HISS run on c-boron nitride, Mn_B, M_tot = 4 μ_B at q = 0, M_tot = 5 μ_B at q = -1 (remark: such values missed their lab check) finished: vertical emission energy if radiative (electron capture at charge 0) = 2.89 eV, vertical photoionization energy (electron release from charge -1) = 4.14 eV, vertical emission energy if radiative (hole capture at charge -1) = 2.51 eV, vertical photoionization energy (hole release from charge 0) = 3.76 eV
r²SCAN run on wurtzite aluminium nitride (P6_3mc), Ca_Al–v_N pair, M_tot = 1 μ_B at q = +1, M_tot = 0 μ_B at q = 0 (remark: such energies were too low in their lab check) finished: vertical emission energy if radiative (electron capture at charge +1) = 2.33 eV, vertical photoionization energy (electron release from charge 0) = 4.72 eV, vertical emission energy if radiative (hole capture at charge 0) = 0.18 eV, vertical photoionization energy (hole release from charge +1) = 2.57 eV
HISS run on diamond cubic Si (Fd-3m), Ga on Si's site next to Sn on Si's site, net spin 1 μB at charge 0 and 0 μB at charge -1 (remark: the pair isn't bound at some charges; such values missed their lab check) finished: vertical emission energy if radiative (electron capture at charge 0) = 0.91 eV, vertical photoionization energy (electron release from charge -1) = 1.25 eV, vertical emission energy if radiative (hole capture at charge -1) = 0.17 eV, vertical photoionization energy (hole release from charge 0) = 0.51 eV
HISS run on α-quartz silicon(IV) oxide, C_O–Li_i pair, M_tot = 1 μ_B at q = 0, M_tot = 0 μ_B at q = -1 (remark: such values missed their lab check) finished: vertical emission energy if radiative (electron capture at charge 0) = 2.54 eV, vertical photoionization energy (electron release from charge -1) = 5.09 eV, vertical emission energy if radiative (hole capture at charge -1) = 3.88 eV, vertical photoionization energy (hole release from charge 0) = 6.43 eV
r²SCAN run on zinc-blende ZnSe (F-43m), interstitial H, net spin 1 μB at charge 0 and 0 μB at charge -1 (remark: one charge is never the lowest (negative U); such energies were too low in their lab check) finished: vertical emission energy if radiative (electron capture at charge 0) = 0.06 eV, vertical photoionization energy (hole release from charge 0) = 1.82 eV
DD-r2SCAN run on rutile tin(IV) oxide (P4_2/mnm), Cu_Sn, N↑ − N↓ equivalent to 4 μB at q = +1 and 3 μB at q = 0, higher-lying local minimum at q = 0 (remark: the spin is unsure; such values missed their lab check) finished: vertical emission energy if radiative (electron capture at charge +1) = 1.76 eV, vertical photoionization energy (hole release from charge +1) = 2.23 eV
HISS run on beta-gallium sesquioxide, N_O–v_Ga pair, mean bond lengths 1.84 Å to the 4 O neighbours of the Ga site and 1.87 Å to the 3 Ga neighbours of the O site, net magnetization 0 μB at charge +2 and 1 μB at charge +1 (remark: one charge is never the lowest (negative U); the same atoms are lower as another defect; it has rearranged away from the named sites; the host also self-traps holes; such values missed their lab check) finished: vertical emission energy if radiative (hole capture at charge +1) = 1.40 eV, vertical photoionization energy (hole release from charge +2) = 4.96 eV
HISS run on ceria (CeO2) (Fm-3m), Sc on Ce's site, net spin 3 μB at charge +2 and 2 μB at charge +1 (remark: the same atoms are lower as another defect; such values missed their lab check) finished: vertical emission energy if radiative (electron capture at charge +2) = 1.92 eV, vertical photoionization energy (hole release from charge +2) = 2.35 eV
HISS run on monoclinic HfO2 (P21/c), Lu on Hf's site next to a vacancy of O, on the O site with 3 Hf neighbours at a mean 2.08 Å, net spin 1 μB at charge 0 and 0 μB at charge -1 (remark: the host also self-traps holes; such values missed their lab check) finished: vertical emission energy if radiative (hole capture at charge -1) = 4.14 eV, vertical photoionization energy (hole release from charge 0) = 6.18 eV
HISS run on cubic diamond (carbon), In_C, M_tot = 1 μ_B at q = 0, M_tot = 0 μ_B at q = -1 (remark: such values missed their lab check) finished: vertical emission energy if radiative (electron capture at charge 0) = 3.92 eV, vertical photoionization energy (electron release from charge -1) = 4.34 eV, vertical emission energy if radiative (hole capture at charge -1) = 1.68 eV, vertical photoionization energy (hole release from charge 0) = 2.10 eV
HISS run on wurtzite GaN (P63mc), Li on Ga's site next to Zn on Ga's site, net spin 2 μB at charge +1 and 1 μB at charge 0 (remark: such values missed their lab check) finished: vertical emission energy if radiative (electron capture at charge +1) = 1.96 eV, vertical photoionization energy (hole release from charge +1) = 2.10 eV
DD-r2SCAN run on zincblende gallium monophosphide, Pd_Ga, M_tot = 2 μ_B at q = +1, M_tot = 3 μ_B at q = 0 (remark: the spin is unsure; such values missed their lab check) finished: vertical emission energy if radiative (electron capture at charge +1) = 2.05 eV, vertical photoionization energy (electron release from charge 0) = 2.24 eV, vertical emission energy if radiative (hole capture at charge 0) = 0.11 eV, vertical photoionization energy (hole release from charge +1) = 0.30 eV
HSE run on cubic indium monophosphide (F-43m), W_In, M_tot = 2 μ_B at q = +1, M_tot = 1 μ_B at q = 0 (remark: such energies were too low in their lab check) finished: vertical emission energy if radiative (electron capture at charge +1) = 0.06 eV, vertical photoionization energy (electron release from charge 0) = 0.25 eV, vertical emission energy if radiative (hole capture at charge 0) = 1.10 eV, vertical photoionization energy (hole release from charge +1) = 1.29 eV
DD-r2SCAN run on zincblende boron monoarsenide, Sb_B, M_tot = 1 μ_B at q = +1, M_tot = 0 μ_B at q = 0 (remark: such values missed their lab check) finished: vertical emission energy if radiative (electron capture at charge +1) = 0.41 eV, vertical photoionization energy (electron release from charge 0) = 0.77 eV, vertical emission energy if radiative (hole capture at charge 0) = 1.11 eV, vertical photoionization energy (hole release from charge +1) = 1.47 eV
r²SCAN run on 4H-carborundum, Si_C–H_i pair, hexagonal C site, spin moment 1 μB in charge state 0 and 0 μB in charge state -1, metastable in charge state -1 (remark: one charge is never the lowest (negative U); such energies were too low in their lab check) finished: vertical emission energy if radiative (electron capture at charge 0) = 0.40 eV, vertical photoionization energy (electron release from charge -1) = 1.93 eV, vertical emission energy if radiative (hole capture at charge -1) = 0.68 eV, vertical photoionization energy (hole release from charge 0) = 2.20 eV
HISS run on zirconium(IV) silicate (I4_1/amd), v_Zr, M_tot = 2 μ_B at q = +2, M_tot = 1 μ_B at q = +1 (remark: such values missed their lab check) finished: vertical emission energy if radiative (electron capture at charge +2) = 4.43 eV, vertical photoionization energy (hole release from charge +2) = 2.99 eV
DD-r2SCAN run on rutile germanium(IV) oxide, W_Ge, M_tot = 1 μ_B at q = +1, M_tot = 2 μ_B at q = 0 (remark: such values missed their lab check) finished: vertical emission energy if radiative (electron capture at charge +1) = 0.28 eV, vertical photoionization energy (electron release from charge 0) = 2.08 eV, vertical emission energy if radiative (hole capture at charge 0) = 2.92 eV, vertical photoionization energy (hole release from charge +1) = 4.72 eV
r²SCAN run on sinoite (disilicon dinitride oxide), Cu_Si, M_tot = 3 μ_B at q = 0, M_tot = 2 μ_B at q = -1 (remark: such energies were too low in their lab check) finished: vertical emission energy if radiative (electron capture at charge 0) = 4.09 eV, vertical photoionization energy (electron release from charge -1) = 5.24 eV, vertical emission energy if radiative (hole capture at charge -1) = 0.39 eV, vertical photoionization energy (hole release from charge 0) = 1.53 eV
DD-r2SCAN run on rhombohedral lanthanum aluminium oxide (R-3c), vanadium replacing aluminum, M_tot = 2 μ_B at q = 0, M_tot = 3 μ_B at q = -1 (remark: such values missed their lab check) finished: vertical emission energy if radiative (electron capture at charge 0) = 0.54 eV, vertical photoionization energy (electron release from charge -1) = 2.61 eV, vertical emission energy if radiative (hole capture at charge -1) = 3.64 eV, vertical photoionization energy (hole release from charge 0) = 5.70 eV
DD-r2SCAN run on hafnium zirconate (Pc), v_Hf, M_tot = 1 μ_B at q = -3, M_tot = 0 μ_B at q = -4 (remark: one charge is never the lowest (negative U); such values missed their lab check) finished: vertical emission energy if radiative (electron capture at charge -3) = 2.42 eV, vertical photoionization energy (electron release from charge -4) = 5.67 eV
r²SCAN run on hexagonal lanthanum sesquioxide, Si_La, N↑ − N↓ equivalent to 1 μB at q = 0 and 0 μB at q = -1, higher-lying local minimum at q = 0 (remark: one charge is never the lowest (negative U); the host also self-traps holes; such energies were too low in their lab check) finished: vertical emission energy if radiative (hole capture at charge -1) = 1.67 eV, vertical photoionization energy (hole release from charge 0) = 4.15 eV
r²SCAN run on α-aluminum(III) oxide (R-3c), La_Al, M_tot = 1 μ_B at q = +1, M_tot = 0 μ_B at q = 0 (remark: such energies were too low in their lab check) finished: vertical emission energy if radiative (electron capture at charge +1) = 6.14 eV, vertical photoionization energy (hole release from charge +1) = 1.01 eV
HSE run on zinc-blende GaAs (F-43m), As on Ga's site next to a vacancy of Ga, net spin 1 μB at charge 0 and 0 μB at charge -1 (remark: such energies were too low in their lab check) finished: vertical emission energy if radiative (electron capture at charge 0) = 0.81 eV, vertical photoionization energy (hole release from charge 0) = 0.53 eV
HISS run on diamond-cubic Ge (Fd-3m), C on Ge's site next to C on Ge's site, net spin 0 μB at charge -2 and 1 μB at charge -3, in a metastable form at charge -2 (remark: a lower electronic state was found; the pair isn't bound at some charges; such values missed their lab check) finished: vertical emission energy if radiative (electron capture at charge -2) = 0.09 eV, vertical photoionization energy (electron release from charge -3) = 0.45 eV, vertical emission energy if radiative (hole capture at charge -3) = 0.61 eV, vertical photoionization energy (hole release from charge -2) = 0.97 eV